Computed values

We ran ωB97X-D3(BJ) on gaseous Mo(C2H4)(CO)4⁺ (doublet, cation of: tetracarbonyl(ethylene)molybdenum) and found that its Hirshfeld spin population per carbonyl ligand (minimum value) is 0.00 and its maximum Hirshfeld spin population on a single CO ligand is 0.13.
We ran ωB97X-D3(BJ) on gaseous RuF(CO)2 (name: dicarbonylfluororuthenium) and found that its Hirshfeld spin population per carbonyl ligand (minimum value) is -0.01 and its maximum Hirshfeld spin population on a single CO ligand is 0.01.
When gaseous RhH(CO)2⁻ (doublet, anion of: dicarbonylhydridorhodium) is calculated with ωB97X-D3(BJ), the Hirshfeld spin population per carbonyl ligand (minimum value) is 0.05 and the maximum Hirshfeld spin population on a single CO ligand is 0.23.
When gaseous RuF(CO)3 (name: tricarbonylfluororuthenium) is calculated with ωB97X-D3(BJ), the Hirshfeld spin population per carbonyl ligand (minimum value) is -0.01 and the maximum Hirshfeld spin population on a single CO ligand is 0.01.
When gaseous IrBr(CO)2⁻ (doublet, anion of: bromodicarbonyliridium) is calculated with ωB97X-D3(BJ), the Hirshfeld spin population per carbonyl ligand (minimum value) is 0.17 and the maximum Hirshfeld spin population on a single CO ligand is 0.19.
When gaseous IrF(CO)2⁺ (doublet, cation of: dicarbonylfluoroiridium) is calculated with ωB97X-D3(BJ), the Hirshfeld spin population per carbonyl ligand (minimum value) is 0.00 and the maximum Hirshfeld spin population on a single CO ligand is 0.01.
We ran ωB97X-D3(BJ) on gaseous FeF(CO)4 (name: tetracarbonylfluoroiron) and found that its Hirshfeld spin population per carbonyl ligand (minimum value) is -0.02 and its maximum Hirshfeld spin population on a single CO ligand is 0.02.
When gaseous Fe(C2H4)(CO)3⁻ (doublet, anion of: tricarbonyl(ethylene)iron) is calculated with ωB97X-D3(BJ), the Hirshfeld spin population per carbonyl ligand (minimum value) is -0.01 and the maximum Hirshfeld spin population on a single CO ligand is 0.01.
When gaseous MoCl(CO)4 (name: tetracarbonylchloromolybdenum) is calculated with ωB97X-D3(BJ), the Hirshfeld spin population per carbonyl ligand (minimum value) is 0.01 and the maximum Hirshfeld spin population on a single CO ligand is 0.13.
When gaseous Co(SiCl3)(CO)2 (name: dicarbonyl(trichlorosilyl)cobalt) is calculated with ωB97X-D3(BJ) (remark: a ground state's spin is unsure), the Hirshfeld spin population per carbonyl ligand (minimum value) is -0.01 and the maximum Hirshfeld spin population on a single CO ligand is 0.03.
When gaseous RhCl(CO)2⁺ (doublet, cation of: dicarbonylchlororhodium) is calculated with ωB97X-D3(BJ), the Hirshfeld spin population per carbonyl ligand (minimum value) is 0.00 and the maximum Hirshfeld spin population on a single CO ligand is 0.02.
When gaseous Ir(MeCp)(CO)2⁻ (doublet, anion of: dicarbonyl(methylcyclopentadienyl)iridium) is calculated with ωB97X-D3(BJ), the Hirshfeld spin population per carbonyl ligand (minimum value) is 0.14 and the maximum Hirshfeld spin population on a single CO ligand is 0.30.